CoSi2 (Fm-3m), Hf on Si's site near Si on Co's site by r²SCAN (remark: not checked against measurements) => formation energy relative to that of off-center Hf on Co's site -0.51 eV